Calculated properties

* gaseous NbBr, name: niobium monobromide: binary-encounter-Bethe (BEB) theory on G0W0 levels//ωB97X-D3(BJ) (remark: not checked against measurements) total electron ionization (EI) cross-section maximum 11.9 Å², electron energy at which the ionization cross section peaks 55 eV
* N$_2$ on CH$_2$CHCH$_2$-precovered Ir(111) (2.9 CH$_2$CHCH$_2$/nm²), periodic surface cell of 1.03 square nanometres: optB88-vdW//rev-vdW-DF2 (remark: the same calculation in rev-vdW-DF2 missed its lab check on clean surfaces) E$_{ad}$ (negative = bound) -0.49 eV, adsorption energy difference from the bare surface (positive if weaker) 0.11 eV